First-principles data

We ran PET-OMAD-S (machine-learned potential) on Hf₄TeSe₃ in C2, monoclinic (+1.6% biaxial strain parallel to (010), zero out-of-plane strain) and found that its elastic strain energy is 9.650 meV per atom and its avg. in-plane stress (+ = tension) is 4.663 GPa.
When perovskite KTaO₃ ((110) plane strained biaxially by -1%) is calculated with DFT (r2SCAN), the elastic strain energy is 3.678 meV per atom and the avg. in-plane stress (+ = tension) is -4.409 GPa.
When the Ta-Ti-Al compound TaTiAl₁₀ in R3̄, rhombohedral ((112̄0) plane strained biaxially by -1%) is calculated with EAM (force field), the elastic strain energy is 0.919 meV per atom and the avg. in-plane stress (+ = tension) is -0.908 GPa.
When SrHOF in P6₃mc, hexagonal (strained +3% in shear between [11̄00] and [112̄0]) is calculated with WC, the elastic strain energy is 0.459 meV per atom and the shear stress σ_s is 0.368 GPa.
When the magnesium mercury lead arsenide MgHgPb₂As₄ in I4̄, tetragonal ((001) plane strained biaxially by +1%) is calculated with DFT (PBEsol), the elastic strain energy is 0.922 meV per atom and the avg. in-plane stress (+ = tension) is 0.516 GPa.
We ran SevenNet-0+D3(BJ) (machine-learned potential) on CdZn3O4 in R-3m (-2% biaxial strain in the (0001) plane) and found that its elastic strain energy is 6.948 meV per atom and its avg. in-plane stress (+ = tension) is -5.187 GPa.
We ran rSCAN on beta-HgS in F-43m (-3.6% uniaxial strain along [111], other dimensions held) and found that its elastic strain energy is 9.728 meV per atom and its tension-positive uniaxial stress is -3.147 GPa.
We ran PET-OMAD-S (machine-learned potential) on the Ca-Pd-Ag-Ga compound Ca₂Pd₃AgGa₄ in P4̄m2, tetragonal ((001) plane strained biaxially by +1%) and found that its elastic strain energy is 0.472 meV per atom and its avg. in-plane stress (+ = tension) is 0.376 GPa.
When the Ti-Mo compound Ti₄Mo₃ in Cm, monoclinic (+2% biaxial strain parallel to (010), zero out-of-plane strain) is calculated with PET-MAD-S 1.6 (machine-learned potential), the elastic strain energy is 13.36 meV per atom and the avg. in-plane stress (+ = tension) is 6.372 GPa.
We ran PET-OMat-S (machine-learned potential) on the hafnium nickel silicide Hf₂NiSi₂ in C2/m, monoclinic ((001) plane strained biaxially by -2.4%) and found that its elastic strain energy is 19.45 meV per atom and its avg. in-plane stress (+ = tension) is -8.535 GPa.
We ran DFT (PBEsol) on Pb4STe3 in R-3m (-1.5% biaxial strain in the (0001) plane) and found that its elastic strain energy is 2.977 meV per atom and its avg. in-plane stress (+ = tension) is -1.022 GPa.
We ran PET-OMat-S (machine-learned potential) on the La-Ga-Al compound LaGa₆Al in P4/mmm, tetragonal (uniaxially strained by +3% along [110]) and found that its elastic strain energy is 1.456 meV per atom and its tension-positive uniaxial stress is 0.738 GPa.
When BaLaZnNbO₆ in P1, triclinic (uniaxially strained by -1% along [001]) is calculated with MACE-MPA-0 (machine-learned potential), the elastic strain energy is 0.592 meV per atom and the tension-positive uniaxial stress is -1.419 GPa.
When the scandium aluminum gallium nitride Sc₅AlGaN₇ in R3m, rhombohedral ((0001) plane strained biaxially by -1.5%) is calculated with DFT (r2SCAN), the elastic strain energy is 8.564 meV per atom and the avg. in-plane stress (+ = tension) is -8.411 GPa.
When the yttrium rhodium hydride YRhH₆ in R3̄m, rhombohedral (uniaxially strained by -1% along [0001]) is calculated with DFT (PBEsol), the elastic strain energy is 0.269 meV per atom and the tension-positive uniaxial stress is -1.101 GPa.
When the Y-Sc-Pd-Cu compound YSc₃Pd₈Cu₄ in Immm, orthorhombic (uniaxially strained by -1.5% along [001]) is calculated with PET-OMat-S (machine-learned potential), the elastic strain energy is 1.529 meV per atom and the tension-positive uniaxial stress is -2.095 GPa.
When In₄NP₂As in Pm, monoclinic ((100) plane strained biaxially by -2%) is calculated with DFT (r2SCAN), the elastic strain energy is 9.689 meV per atom and the avg. in-plane stress (+ = tension) is -3.294 GPa.
When U₂N₂Te in I4/mmm, tetragonal (strained +3.6% in shear between [100] and [001]) is calculated with PET-OMat-S (machine-learned potential), the elastic strain energy is 2.224 meV per atom and the shear stress σ_s is 0.997 GPa.
We ran CHGNet 0.3.0 (machine-learned potential) on the Sr-Ag-Sn compound Sr₄Ag₃Sn in Pmm2, orthorhombic ((001) plane strained biaxially by +2%) and found that its elastic strain energy is 2.476 meV per atom and its avg. in-plane stress (+ = tension) is 0.623 GPa.
We ran SOGGA on Ag₅SbS₄ in C2/m, monoclinic (uniaxially strained by -2% along [100]) and found that its elastic strain energy is 1.907 meV per atom and its tension-positive uniaxial stress is -1.537 GPa.
When Co2FeSi in Fm-3m (+1.8% shear strain between [001] and [110]) is calculated with MACE-MPA-0 (machine-learned potential), the elastic strain energy is 1.699 meV per atom and the shear stress σ_s is 2.733 GPa.
We ran MACE-MPA-0 (machine-learned potential) on the La-Co-Zn-Cd compound La₄Co₂ZnCd₂ in Pm, monoclinic ((001) plane strained biaxially by -1.5%) and found that its elastic strain energy is 2.812 meV per atom and its avg. in-plane stress (+ = tension) is -1.187 GPa.
When Hf2NbSe3Te3 in P3m1 (+2% biaxial strain in the (0001) plane, other dimensions held) is calculated with r2SCAN+rVV10 (remark: doubtful), the elastic strain energy is 7.793 meV per atom.
We ran SevenNet-l3i5 (machine-learned potential) on Sn5STe4 in R3m (+3% biaxial strain in the (11-20) plane) and found that its elastic strain energy is 10.57 meV per atom and its avg. in-plane stress (+ = tension) is 1.638 GPa.
When the V-Fe-Ni compound VFeNi₂ in P4/mmm, tetragonal ((001) plane strained biaxially by -0.5%) is calculated with PET-OMat-S (machine-learned potential), the elastic strain energy is 0.452 meV per atom and the avg. in-plane stress (+ = tension) is -1.269 GPa.
We ran DFT (r2SCAN) on GaSb-I ((001) plane strained biaxially by -2.4%) and found that its elastic strain energy is 10.34 meV per atom and its avg. in-plane stress (+ = tension) is -2.413 GPa.
When RaAs₂O₆ in P3̄1m, trigonal (uniaxially strained by +1.6% along [11̄00]) is calculated with DFT (PBEsol), the elastic strain energy is 1.817 meV per atom and the tension-positive uniaxial stress is 2.763 GPa.
We ran DFT (PBEsol) on Al₅PSb₄ in R3m, rhombohedral ((0001) plane strained biaxially by +1.5%) and found that its elastic strain energy is 4.444 meV per atom and its avg. in-plane stress (+ = tension) is 1.725 GPa.
We ran DFT (PBEsol) on CuGaSi2O6 in R3 (-1% biaxial strain in the (0001) plane) and found that its elastic strain energy is 3.298 meV per atom and its avg. in-plane stress (+ = tension) is -5.196 GPa.
We ran HISS on the Ni-In compound Ni₃In in Pm3̄m, cubic (strained +1.8% in shear between [110] and [001]) (remark: doubtful) and found that its elastic strain energy is -202.5 meV per atom and its shear stress σ_s is 1.382 GPa.
When Al₂PAs in R3m, rhombohedral ((101̄0) plane strained biaxially by -1.6%) is calculated with DFT (r2SCAN), the elastic strain energy is 6.158 meV per atom and the avg. in-plane stress (+ = tension) is -2.854 GPa.
We ran DFT (r2SCAN) on the lead cadmium tin selenide Pb₆CdSnSe₈ in P2/m, monoclinic (uniaxially strained by -0.5% along [100]) and found that its elastic strain energy is 0.140 meV per atom and its tension-positive uniaxial stress is -0.277 GPa.